Simulation summary

According to r²SCAN+rVV10, one H2O molecule on free-standing graphene with a divacancy (dissociated and chemisorbed) (remark: bonds of the sheet break open; one such state, which may not be the lowest) has a centre-of-mass height above the mid-plane of the sheet of 0.00 Å, a lateral offset d∥ of the centre of mass relative to the defect centre of 0.62 Å, a Bader charge of the molecule's atoms together of -1.08 e, a distance between the closest pair of molecule O and sheet C atoms of 1.38 Å, a distance between the closest pair of molecule H and sheet C atoms of 1.07 Å and a longest O-H distance between the molecule's formerly bonded atoms of 2.050 Å.

At the r²SCAN+rVV10 level, the CO2 + holey h-BN system (one molecule on a free-standing single layer, six atoms of one ring removed, 6 rim atoms bearing one H apiece) (chemisorbed) (remark: bonds of the sheet break open; the molecule pulls one of the sheet's atoms from its place; one such state, which may not be the lowest) shows a centre-of-mass height above the mid-plane of the sheet of 1.63 Å, a lateral offset d∥ of the centre of mass relative to the defect centre of 1.06 Å, an acute angle between the molecule's axis and the sheet's normal of 59 degrees, a net charge of the molecule from Bader analysis of -0.94 e, a distance between the closest pair of molecule O and sheet B atoms of 1.42 Å and a distance between the closest pair of molecule C and sheet H atoms of 1.10 Å.